DFT results

Fe (iron) in Fm-3m, (111) surface plane, 9.8 Å film by MACE-MPA-0 (machine-learned potential) => surface formation energy 2.4 J/m²; vs measured: Fe (phase not stated): mean surface energy = 1.95 J/m² (crystal-vapor)
lithium copper sulfide (LiCuS) in P42/mmc, (101) surface plane, 12.7 Å film by HSE06+D4 => electron affinity (EA) 2.0 eV
MoNbSe2S2 in P-6m2, Bi_{S}, 5.56% Bi by PBE+D3(BJ) => near-Fermi-level density of states (DOS, window half-width ≈ 0.4 eV) 0.420 states/eV per atom
CsCl (cesium chloride) in Pm-3m, (110) surface plane, 11.2 Å film by DFT (LDA) => IP 5.7 eV; vs measured: CsCl (Pm-3m): ionisation energy = 7.71 eV (photoelectric threshold)
NaSnS2 in R-3m, (11-20) surface, 3.8 Å film by DFT-PBE => electron work function 4.3 eV
(010) AlIn4P4Sb surface in Cm, 6.3 Å film by DFT-PBEsol => theoretical smallest valence-to-conduction band gap at the same k-point 0.793 eV
hafnium zirconium arsenide (HfZrAs4) in Pmn21, (100) surface plane, 7.3 Å film by DFT (LDA) => electron work function 4.6 eV
(110) intermetallic MgCu surface in P4mm, 6.6 Å film by DFT (r2SCAN) (remark: doubtful) => near-Fermi-level density of states (DOS, window half-width ≈ 0.2 eV) 0.426 states/eV per atom